With LDA, we obtain for a sheet of In2SeS (Cm) (2 layers) a computed smallest direct gap of 1.032 eV.
With HSE06@PBE, we obtain for monoclinic Ga2AlPAs2(010) surface (#8) (slab thickness = 5.9 Å) a computed smallest direct gap of 1.429 eV.
With PBE0@PBE, we obtain for the (11-20) surface of In2GaP3 (P3m1) (8.1 Å film) a computed smallest direct gap of 2.855 eV.
Calculations on hexagonal magnesium sulfide(10-10) surface (#186) (slab thickness = 7.0 Å) with GGA-PBE yield a computed smallest direct gap of 2.883 eV.